First-principles data

We ran r2SCAN+U on ZnCo2F6 [P-31m] and found that its root mean square atomic displacement (Zn, ∥ c, 298 K) is 0.081 Å, its Zn RMS displacement ⊥ c at 298 K is 0.081 Å, its root mean square atomic displacement (Co, ∥ c, 298 K) is 0.098 Å, its Co RMS displacement ⊥ c at 298 K is 0.076 Å, its root mean square atomic displacement (F, ∥ c, 298 K) is 0.104 Å and its F RMS displacement ⊥ c at 298 K is 0.096 Å.
When lithium barium orthosilicate [P63cm] is calculated with DFT (r2SCAN), the root mean square atomic displacement (Li, ∥ c, 298 K) is 0.108 Å, the Li RMS displacement ⊥ c at 298 K is 0.112 Å, the root mean square atomic displacement (Ba, ∥ c, 298 K) is 0.113 Å, the Ba RMS displacement ⊥ c at 298 K is 0.110 Å, the root mean square atomic displacement (Si, ∥ c, 298 K) is 0.074 Å and the Si RMS displacement ⊥ c at 298 K is 0.073 Å.
When KGe3As3 [Pnma] is calculated with r2SCAN+rVV10, the root-mean-square displacement of arsenic atoms along a at 298 K is 0.124 Å, the r.m.s. amplitude of vibration of arsenic parallel to the b axis at 298 K is 0.098 Å and the root mean square atomic displacement (As, ∥ c, 298 K) is 0.114 Å.
When Mn2PdO6 [C2/m] is calculated with r2SCAN+U+rVV10, the root-mean-square displacement of manganese atoms along a at 298 K is 0.075 Å, the r.m.s. amplitude of vibration of manganese parallel to the b axis at 298 K is 0.053 Å, the root mean square atomic displacement (Mn, ∥ c, 298 K) is 0.080 Å, the root-mean-square displacement of palladium atoms along a at 298 K is 0.072 Å, the r.m.s. amplitude of vibration of palladium parallel to the b axis at 298 K is 0.049 Å and the root mean square atomic displacement (Pd, ∥ c, 298 K) is 0.075 Å.
When Na3Tl3GeI8 [R-3m] is calculated with r2SCAN+rVV10, the root mean square atomic displacement (I, ∥ c, 298 K) is 0.174 Å and the I RMS displacement ⊥ c at 298 K is 0.171 Å.
We ran DFT (r2SCAN) on ZnAlON [Pmc21] and found that its root-mean-square displacement of zinc atoms along a at 298 K is 0.083 Å, its r.m.s. amplitude of vibration of zinc parallel to the b axis at 298 K is 0.072 Å, its root mean square atomic displacement (Zn, ∥ c, 298 K) is 0.073 Å, its root-mean-square displacement of aluminum atoms along a at 298 K is 0.061 Å, its r.m.s. amplitude of vibration of aluminum parallel to the b axis at 298 K is 0.062 Å and its root mean square atomic displacement (Al, ∥ c, 298 K) is 0.062 Å.
We ran r2SCAN+U+rVV10 on In2CrTiF8 [P-1] and found that its root-mean-square displacement of indium atoms along a at 298 K is 0.129 Å, its r.m.s. amplitude of vibration of indium parallel to the b axis at 298 K is 0.160 Å, its root mean square atomic displacement (In, ∥ c, 298 K) is 0.176 Å, its root-mean-square displacement of chromium atoms along a at 298 K is 0.076 Å, its r.m.s. amplitude of vibration of chromium parallel to the b axis at 298 K is 0.108 Å and its root mean square atomic displacement (Cr, ∥ c, 298 K) is 0.078 Å.
We ran DFT (r2SCAN) on Ca2MgN2 [P21/c] and found that its root-mean-square displacement of nitrogen atoms along a at 298 K is 0.090 Å, its r.m.s. amplitude of vibration of nitrogen parallel to the b axis at 298 K is 0.081 Å and its root mean square atomic displacement (N, ∥ c, 298 K) is 0.084 Å.
We ran r2SCAN+rVV10 on Rb2Mn3Se4 [Ibam] and found that its root-mean-square displacement of rubidium atoms along a at 298 K is 0.151 Å, its r.m.s. amplitude of vibration of rubidium parallel to the b axis at 298 K is 0.144 Å, its root mean square atomic displacement (Rb, ∥ c, 298 K) is 0.148 Å, its root-mean-square displacement of manganese atoms along a at 298 K is 0.114 Å, its r.m.s. amplitude of vibration of manganese parallel to the b axis at 298 K is 0.117 Å and its root mean square atomic displacement (Mn, ∥ c, 298 K) is 0.123 Å.
We ran DFT (r2SCAN) on Sr2Zr7O16 [R-3] and found that its root mean square atomic displacement (Sr, ∥ c, 298 K) is 0.068 Å, its Sr RMS displacement ⊥ c at 298 K is 0.073 Å, its root mean square atomic displacement (Zr, ∥ c, 298 K) is 0.055 Å, its Zr RMS displacement ⊥ c at 298 K is 0.058 Å, its root mean square atomic displacement (O, ∥ c, 298 K) is 0.073 Å and its O RMS displacement ⊥ c at 298 K is 0.074 Å.
We ran DFT (r2SCAN) on Ba2Ag2SeSF2 [P4mm] and found that its root mean square atomic displacement (S, ∥ c, 298 K) is 0.113 Å, its S RMS displacement ⊥ c at 298 K is 0.106 Å, its root mean square atomic displacement (F, ∥ c, 298 K) is 0.116 Å and its F RMS displacement ⊥ c at 298 K is 0.109 Å.
We ran DFT (r2SCAN) on magnesium hexafluorogermanate [R-3] and found that its root mean square atomic displacement (Mg, ∥ c, 298 K) is 0.080 Å, its Mg RMS displacement ⊥ c at 298 K is 0.084 Å, its root mean square atomic displacement (Ge, ∥ c, 298 K) is 0.070 Å, its Ge RMS displacement ⊥ c at 298 K is 0.074 Å, its root mean square atomic displacement (F, ∥ c, 298 K) is 0.106 Å and its F RMS displacement ⊥ c at 298 K is 0.104 Å.
When ussingite (Na2AlSi3O8(OH)) is calculated with DFT (r2SCAN), the root-mean-square displacement of hydrogen atoms along a at 298 K is 0.133 Å, the r.m.s. amplitude of vibration of hydrogen parallel to the b axis at 298 K is 0.152 Å, the root mean square atomic displacement (H, ∥ c, 298 K) is 0.145 Å, the root-mean-square displacement of silicon atoms along a at 298 K is 0.077 Å, the r.m.s. amplitude of vibration of silicon parallel to the b axis at 298 K is 0.078 Å and the root mean square atomic displacement (Si, ∥ c, 298 K) is 0.076 Å.
When MgCd3O4 [Pmmm] is calculated with DFT (r2SCAN), the root-mean-square displacement of magnesium atoms along a at 298 K is 0.082 Å, the r.m.s. amplitude of vibration of magnesium parallel to the b axis at 298 K is 0.123 Å, the root mean square atomic displacement (Mg, ∥ c, 298 K) is 0.081 Å, the root-mean-square displacement of cadmium atoms along a at 298 K is 0.076 Å, the r.m.s. amplitude of vibration of cadmium parallel to the b axis at 298 K is 0.072 Å and the root mean square atomic displacement (Cd, ∥ c, 298 K) is 0.075 Å.
We ran DFT (r2SCAN) on Ag2Sc2HfS6 [P-31m] and found that its root mean square atomic displacement (S, ∥ c, 298 K) is 0.098 Å and its S RMS displacement ⊥ c at 298 K is 0.091 Å.
When sodium calcium pyrophosphate [P-1] is calculated with DFT (r2SCAN), the root-mean-square displacement of phosphorus atoms along a at 298 K is 0.086 Å, the r.m.s. amplitude of vibration of phosphorus parallel to the b axis at 298 K is 0.088 Å, the root mean square atomic displacement (P, ∥ c, 298 K) is 0.086 Å, the root-mean-square displacement of oxygen atoms along a at 298 K is 0.119 Å, the r.m.s. amplitude of vibration of oxygen parallel to the b axis at 298 K is 0.113 Å and the root mean square atomic displacement (O, ∥ c, 298 K) is 0.115 Å.
We ran r2SCAN+rVV10 on Ba2HBr2F [P-4m2] and found that its root mean square atomic displacement (F, ∥ c, 298 K) is 0.117 Å and its F RMS displacement ⊥ c at 298 K is 0.115 Å.
When CsBaPS4 [Pnma] is calculated with r2SCAN+rVV10, the root-mean-square displacement of cesium atoms along a at 298 K is 0.187 Å, the r.m.s. amplitude of vibration of cesium parallel to the b axis at 298 K is 0.138 Å, the root mean square atomic displacement (Cs, ∥ c, 298 K) is 0.163 Å, the root-mean-square displacement of barium atoms along a at 298 K is 0.117 Å, the r.m.s. amplitude of vibration of barium parallel to the b axis at 298 K is 0.132 Å and the root mean square atomic displacement (Ba, ∥ c, 298 K) is 0.114 Å.
When Ba3Zn3(TeO6)(PO4)2 [P321] is calculated with DFT (r2SCAN), the root mean square atomic displacement (Ba, ∥ c, 298 K) is 0.096 Å, the Ba RMS displacement ⊥ c at 298 K is 0.092 Å, the root mean square atomic displacement (Zn, ∥ c, 298 K) is 0.081 Å, the Zn RMS displacement ⊥ c at 298 K is 0.097 Å, the root mean square atomic displacement (P, ∥ c, 298 K) is 0.077 Å and the P RMS displacement ⊥ c at 298 K is 0.078 Å.
When Mg2VO4 [I41/amd] is calculated with r2SCAN+U, the root mean square atomic displacement (Mg, ∥ c, 298 K) is 0.070 Å, the Mg RMS displacement ⊥ c at 298 K is 0.072 Å, the root mean square atomic displacement (V, ∥ c, 298 K) is 0.054 Å, the V RMS displacement ⊥ c at 298 K is 0.065 Å, the root mean square atomic displacement (O, ∥ c, 298 K) is 0.069 Å and the O RMS displacement ⊥ c at 298 K is 0.074 Å.
When kesterite AgCuZnSnSe4 is calculated with r2SCAN+rVV10, the root mean square atomic displacement (Sn, ∥ c, 298 K) is 0.107 Å, the Sn RMS displacement ⊥ c at 298 K is 0.106 Å, the root mean square atomic displacement (Se, ∥ c, 298 K) is 0.118 Å and the Se RMS displacement ⊥ c at 298 K is 0.115 Å.
We ran DFT (r2SCAN) on Ba4AgCuO6 [Cmcm] and found that its root-mean-square displacement of copper atoms along a at 298 K is 0.072 Å, its r.m.s. amplitude of vibration of copper parallel to the b axis at 298 K is 0.078 Å, its root mean square atomic displacement (Cu, ∥ c, 298 K) is 0.077 Å, its root-mean-square displacement of oxygen atoms along a at 298 K is 0.087 Å, its r.m.s. amplitude of vibration of oxygen parallel to the b axis at 298 K is 0.104 Å and its root mean square atomic displacement (O, ∥ c, 298 K) is 0.108 Å.
When NaY3SiS7 [P63] is calculated with DFT (r2SCAN), the root mean square atomic displacement (S, ∥ c, 298 K) is 0.088 Å and the S RMS displacement ⊥ c at 298 K is 0.086 Å.
When β-KBiSe2 is calculated with r2SCAN+rVV10, the root mean square atomic displacement (K, ∥ c, 298 K) is 0.127 Å, the K RMS displacement ⊥ c at 298 K is 0.137 Å, the root mean square atomic displacement (Bi, ∥ c, 298 K) is 0.120 Å, the Bi RMS displacement ⊥ c at 298 K is 0.110 Å, the root mean square atomic displacement (Se, ∥ c, 298 K) is 0.107 Å and the Se RMS displacement ⊥ c at 298 K is 0.110 Å.
We ran r2SCAN+rVV10 on CrMoSe2S2 [P-6m2] and found that its root mean square atomic displacement (Cr, ∥ c, 298 K) is 0.091 Å, its Cr RMS displacement ⊥ c at 298 K is 0.076 Å, its root mean square atomic displacement (Mo, ∥ c, 298 K) is 0.079 Å, its Mo RMS displacement ⊥ c at 298 K is 0.060 Å, its root mean square atomic displacement (Se, ∥ c, 298 K) is 0.091 Å and its Se RMS displacement ⊥ c at 298 K is 0.084 Å.
We ran r2SCAN+U on CsCrP2O7 [P21/c] and found that its root-mean-square displacement of phosphorus atoms along a at 298 K is 0.067 Å, its r.m.s. amplitude of vibration of phosphorus parallel to the b axis at 298 K is 0.068 Å, its root mean square atomic displacement (P, ∥ c, 298 K) is 0.065 Å, its root-mean-square displacement of oxygen atoms along a at 298 K is 0.095 Å, its r.m.s. amplitude of vibration of oxygen parallel to the b axis at 298 K is 0.095 Å and its root mean square atomic displacement (O, ∥ c, 298 K) is 0.097 Å.
We ran r2SCAN+U on NiIrF6 [P-31c] and found that its root mean square atomic displacement (Ni, ∥ c, 298 K) is 0.080 Å, its Ni RMS displacement ⊥ c at 298 K is 0.084 Å, its root mean square atomic displacement (Ir, ∥ c, 298 K) is 0.069 Å, its Ir RMS displacement ⊥ c at 298 K is 0.074 Å, its root mean square atomic displacement (F, ∥ c, 298 K) is 0.109 Å and its F RMS displacement ⊥ c at 298 K is 0.103 Å.
When H-type lanthanum disilicate [P-1] is calculated with DFT (r2SCAN), the root-mean-square displacement of oxygen atoms along a at 298 K is 0.092 Å, the r.m.s. amplitude of vibration of oxygen parallel to the b axis at 298 K is 0.092 Å and the root mean square atomic displacement (O, ∥ c, 298 K) is 0.089 Å.
When HfF4 [P21/c] is calculated with DFT (r2SCAN), the root-mean-square displacement of hafnium atoms along a at 298 K is 0.060 Å, the r.m.s. amplitude of vibration of hafnium parallel to the b axis at 298 K is 0.059 Å, the root mean square atomic displacement (Hf, ∥ c, 298 K) is 0.057 Å, the root-mean-square displacement of fluorine atoms along a at 298 K is 0.095 Å, the r.m.s. amplitude of vibration of fluorine parallel to the b axis at 298 K is 0.094 Å and the root mean square atomic displacement (F, ∥ c, 298 K) is 0.090 Å.
We ran DFT (r2SCAN) on BaGaGeH [P3m1] and found that its root mean square atomic displacement (H, ∥ c, 298 K) is 0.146 Å and its H RMS displacement ⊥ c at 298 K is 0.155 Å.
We ran DFT (r2SCAN) on Fe2Ni [Cmcm] and found that its root-mean-square displacement of iron atoms along a at 298 K is 0.072 Å, its r.m.s. amplitude of vibration of iron parallel to the b axis at 298 K is 0.066 Å, its root mean square atomic displacement (Fe, ∥ c, 298 K) is 0.069 Å, its root-mean-square displacement of nickel atoms along a at 298 K is 0.083 Å, its r.m.s. amplitude of vibration of nickel parallel to the b axis at 298 K is 0.066 Å and its root mean square atomic displacement (Ni, ∥ c, 298 K) is 0.071 Å.
When RbGa3(SeO3)2F6 [P63mc] is calculated with DFT (r2SCAN), the root mean square atomic displacement (Rb, ∥ c, 298 K) is 0.217 Å, the Rb RMS displacement ⊥ c at 298 K is 0.207 Å, the root mean square atomic displacement (Ga, ∥ c, 298 K) is 0.101 Å, the Ga RMS displacement ⊥ c at 298 K is 0.082 Å, the root mean square atomic displacement (Se, ∥ c, 298 K) is 0.087 Å and the Se RMS displacement ⊥ c at 298 K is 0.096 Å.